When the reaction O-AlEt2* → O-AlHEt* + CH2=CH2 (β-hydride elimination; following O-H* + AlEt3 → O-AlEt2* + C2H6; the grafted Al is bonded to one O and one OH of the surface) on low-cristobalite SiO₂(101) with 4.9 single silanol groups per square nanometre (slab model with a 1.63 nm² lateral cell) is calculated with r²SCAN+rVV10 (remark: not checked against measurements), the energy of reaction to the separated products is 1.70 eV, the reaction energy to separated products at the most favorable site found is 1.42 eV, the reaction energy with products still adsorbed is 1.48 eV and the product desorption energy is 0.22 eV.